* bare (101̄0) face of GaN, F atom (bonded to Ga of the surface; F-surface Ga 1.78 Å) of reacted SF6 (split into F3S (on N), F (on N) and 2 × F (on Ga)), coverage 1.01 per nm²: HSE06 ΔSCF on r2SCAN+rVV10 geometries (remark: its lab check passed, but had no case like this; other products may be lower) core-level F 1s binding energy (from the vacuum level of the adsorbate-free surface, calibrated to one measured line) 688.50 eV
* Si-Ge bond breaking by H2O, with assistance from H₃PO₄, in the water-solvated SiH(OH)₂-GeH₃ cluster model of SiGe, 3 further explicit waters, etchant at 1 mol/L, associative path: ωB97M-V/SMD//B3LYP-D4 (remark: this method missed its lab check) electronic energy of the product complex relative to the separated reactants -131.2 kJ/mol
* hafnium nitride [Fm3̄m], V_N–Cl complex: r2SCAN (remark: not checked against measurements; the small cell strains the interstitial, raising its energy) log10 of the vacancies per host atom needed to trap half of the Cl (100 °C) -70.1, log10 of the vacancies per host atom needed to trap half of the Cl (400 °C) -38.6, log10 of the vacancies per host atom needed to trap half of the Cl (800 °C) -24.0
* one Sc atom on free-standing monolayer 1T-HfS2 with two S vacancies, one in each face and as close as they can be, at the transition state for passing through: r2SCAN+rVV10 (remark: the spin state depends on the k-mesh) Hirshfeld moment of Sc 0.17 μB, net spin moment 1 μB
* clean Ge(001)-2×1, reaction H2Se(g) → SeH* + H* (dissociative adsorption) at neighbouring atoms of two dimers in one row (bare Ge and bare Ge), 2.56 nm² cell: HSE06-D3(BJ)//r2SCAN+rVV10 (remark: not checked against measurements) adsorption energy before reaction (negative if bound) -0.95 eV, reaction energy (from the separated reactants to the product) -1.74 eV
* amorphous In-Ga mixed oxide with a molar In-to-Ga ratio of 3:1, O atom (bonded to 3 In; 1.93 Å from the defect) at interstitial H (charge -1; as a hydroxyl; nearest metals In at 2.4 Å, Ga at 2.6 Å, In at 2.6 Å, In at 2.7 Å and In at 2.8 Å): r2SCAN (remark: such values missed their lab check; a learned potential made the glass; it may ionize in a larger cell; metals trap two of the electrons, and in HSE06 such forms are almost never as stable as charge +1) quadrupole coupling C_Q of ¹⁷O 4.69 MHz, field-gradient asymmetry η 0.68
* HF-induced splitting of WO₂(OH)-OWO₂OH (WO₃ model cluster) at its W–O bond under aqueous conditions, 2 further explicit waters, etchant at 1 mol/L, a path on which the metal first binds the new group: LC-ωPBE-D3(BJ)/SMD//B3LYP-D4 (remark: this method missed its lab check; a lower path may exist; rough, as its top isn't a saddle; the metal has fewer neighbors than in many solids, so may react far more easily than its film; the metal may hold too few waters; ωB97M-V's barriers on metals are below measured ones; forms with a further bridge, which can be much lower, were left out) Gibbs energy barrier at 25 °C (largest rise from the reactants or any minimum reached first) 45.7 kJ/mol, log10 of the Eyring rate per bond in s⁻¹ (25 °C, 1 mol/L of etchant) 4.8
* α-cristobalite SiO₂(101) slab bearing 4.9 single silanols (≡Si-OH) per square nanometer of surface, band of the antisymmetric Hf-Cl stretch of Cl bonded to Hf (mixed with the torsion of OH bonded to Si; one mode per cell) at the reacting site before the step O-HfCl3* + H2 → O-HfHCl2* + HCl (earlier: HfCl4 binds at O-H and loses Cl as HCl), 1.6 nm² cell: rev-vdW-DF2 (remark: not checked against measurements; less sure, as it couples to atoms that were held) infrared intensity (per cell, field normal to the surface) 2.9 km/mol
* substitutional Si_Ti in an a-HfO₂/a-SiO₂ stack between TiN(001) electrodes with an O excess of 1.7 nm⁻², in the electrode's outer plane at interface 1 (with the amorphous HfO2), at a site bonded to 5 N + 1 O, 8.6×10¹³ per cm²: LAK (remark: one site in one model; only its sign was checked against measurements) shift of the electron barrier (positive if the effective work function rises) -0.10 eV
* gaseous Se(NEtMe)2, name: bis(ethylmethylamido)selenium: G0W0@ωB97X-D3(BJ)//ωB97X-D3(BJ) binding energy of occupied level 13 (counted from the highest, with levels of like energy grouped) 15.1 eV, binding energy of occupied level 14 (counted from the highest, with levels of like energy grouped) 15.7 eV, binding energy of occupied level 15 (counted from the highest, with levels of like energy grouped) 16.1 eV, binding energy of occupied level 16 (counted from the highest, with levels of like energy grouped) 18.5 eV, binding energy of occupied level 17 (counted from the highest, with levels of like energy grouped) 19.6 eV
* one Cl atom replacing one O atom in a-InGaZnO₄, at an O site originally bonded to Ga at 1.86 Å, Zn at 1.97 Å, In at 2.21 Å: r2SCAN (remark: a learned potential made the glass; not checked against measurements; one site in one model; includes a lasting rearrangement of the glass) Fermi level, counted upwards from the conduction band minimum, at which the ion takes two electrons and parts into a neutral O vacancy and a distant ion (charge +1) 0.57 eV
* hafnium diboride [P6/mmm], Rh in an interstitial position (Rhᵢ): optB86b-vdW on r2SCAN geometries (remark: not checked against measurements; may not be converged with the cell's size; it pushes an atom of B off its site) solution energy (against bulk Rh) 8.12 eV
* atomic O adsorbed on Ir(111) precovered with 6.8 CN per nm², 1.03 nm² cell: optB88-vdW//rev-vdW-DF2 (remark: the same calculation in rev-vdW-DF2 missed its lab check on clean surfaces; the layer rearranges into a higher form than its reference, and a lower one may exist; the search may have missed a lower arrangement of the layer) formation energy (against H2O(g) and H2(g)) 0.97 eV, change in adsorption energy from the clean surface (positive if weaker) 0.57 eV
* bare (100) face of MgO, C atom (bonded to 3 H and C; one of 2 alike) of intact adsorbed iPrOH, coverage 0.71 per nm²: PBEsol ΔSCF on r2SCAN+rVV10 geometries core-level C 1s binding energy (from the vacuum level of the adsorbate-free surface, calibrated to one measured line) 289.79 eV
* Si–N bond cleavage in the silicon nitride cluster model Si(NH₂)(OH)₂-N(SiH₃)₂ by HF with HCl in aqueous solution, 3 further explicit waters, etchant at 1 mol/L, its parts already together, associative path: ωB97M-V/C-PCM//B3LYP-D4 (remark: this method missed its lab check; probably overstates the barrier, as another protonated group would leave first; ωB97M-V's Si-N barriers are far below those from measured etch rates) Gibbs energy barrier at 25 °C (largest rise from the reactants or any minimum reached first) 27.8 kJ/mol, log10 of the Eyring rate per bond in s⁻¹ (25 °C, 1 mol/L of preassociated etchant) 7.9
* Si(100)-(2×1), with one F on each dimer atom, C atom (in C2H6N; bonded to 3 H and N; one of 2 alike) of reacted Ti(NMe2)4 (split into C6H18FN3Ti (with F from the slab, with no bond to the surface) and C2H6N (on Si)), coverage 0.85 per nm²: PBEsol ΔSCF on r2SCAN+rVV10 geometries (remark: its lab check passed, but had no case like this; other products may be lower) core-level C 1s binding energy (from the vacuum level of the adsorbate-free surface, calibrated to one measured line) 291.11 eV
* HZO [Pc], C on the O site neighboring Sr on the Hf site (CO–SrHf), polar orthorhombic phase, Hf and Zr in alternate (001) planes, charge +1, spin 1/2, on the O site with 2 Hf and 2 Zr at a mean 2.19 Å, about C1 symmetry, nucleus: O with 1 Hf at 2.06 Å, 2 Zr at 2.11 to 2.26 Å and 1 Sr at 2.45 Å, 2.78 Å from the atom with the most spin: DD-PBE0 on HSE06 geometries (remark: this charge is never the stable one; the sign means little, as η is near 1) quadrupole coupling eQVzz/h of ¹⁷O 1.55 MHz
* SiH₃Cl* scission to SiH₃* + Cl* over Ni-terminated δ-phase Ni₂Si (100) (lattice axes b < a < c) carrying 2.9 preadsorbed PF₃ per nm², 1.05 nm² cell: harmonic transition-state theory on optB88-vdW//rev-vdW-DF2 (remark: the same calculation in rev-vdW-DF2 missed its lab check on clean surfaces' barriers; an adsorbed state may be short-lived; it may split as it lands; the barrier may be too high, as the path starts above the reactants' lowest state; the layer rearranges into a higher form than its reference, and a lower one may exist) log10 of the forward rate constant in s⁻¹ (200 °C) 5.6, log10 of the forward rate constant in s⁻¹ (300 °C) 6.9, log10 of the forward rate constant in s⁻¹ (400 °C) 7.7
* interstitial Ag in amorphous InGaZnO₄, charge +2, mean over cells: PBEsol on r2SCAN geometries (remark: not checked against measurements; a learned potential made the glass) barrier to migrate 10 Å from its lowest site 2.15 eV
* gallium on the arsenic site near the HfO₂/GaAs(110) interface, 5.2 Å into the GaAs from interface 1, the upper (110) face of GaAs against HfO2, at a site bonded to 4 Ga: HISS (remark: one site in one model; the same calculation in HSE06 missed its lab check) effective correlation energy U (charge 0) 0.55 eV, effective correlation energy U (charge -1) 0.10 eV
* SiH₂Cl₂ on the α-Al₂O₃(11̄02) facet, hydroxylated with 4.1 terminal and 4.1 bridging OH per nm², coverage 0.82 per nm², intact: r2SCAN+rVV10 (remark: at best metastable, as a reacted form is lower in r2SCAN+rVV10) shortest bond from adsorbate Cl to surface Al 2.33 Å, shortest bond from adsorbate Si to surface O 1.69 Å, shortest hydrogen bond (O-H···Cl, from the surface's H to the acceptor) 2.35 Å, largest change in Si-Cl bond length on adsorption 0.347 Å, largest change in Si-H bond length on adsorption -0.018 Å
* beta-gallium(III) oxide [C2/m], Mg on the Ga site neighboring a Ga monovacancy (MgGa–VGa), on the Ga site with 4 O neighbours at a mean 1.84 Å and the Ga site with 6 O neighbours at a mean 2.00 Å, net spin 1 μB at charge +1 and 2 μB at charge 0, in a metastable form at charge +1 and 0: DD-r2SCAN (remark: the same atoms are lower as another defect; may be a broken-symmetry spin state; one charge is never the lowest (negative U); the pair isn't bound at some charges; such values missed their lab check) emission width at 0 K (electron capture at charge +1) 0.57 eV
* hydroxylated monoclinic HfO2(001), with 7.6 bridging OH per nm², reaction O-H* + O-AlMe(OiPr)* → (O)2Al(OiPr)* + CH4 (later ligand exchange; following O-H* + AlMe2(OiPr) → O-AlMe(OiPr)* + CH4; the grafted Al is bonded to two O and one OH of the surface), 1.06 nm² cell: RPBE//r2SCAN+rVV10 (remark: r2SCAN+rVV10 missed its lab check on barriers) activation barrier 1.01 eV, reverse barrier (from the adsorbed products) 1.18 eV
* boron nitride [F4̄3m], Ni hopping between interstitial positions, path: the lowest for long-range travel, charge +2: PBEsol (remark: a rival form or path lies close; not checked against measurements) lowest principal value of the saddle's elastic dipole less the ground state's orientation average (positive if it expands the crystal) -14.4 eV, middle principal value of the saddle's elastic dipole less the ground state's orientation average (positive if it expands the crystal) 5.3 eV, highest principal value of the saddle's elastic dipole less the ground state's orientation average (positive if it expands the crystal) 22.4 eV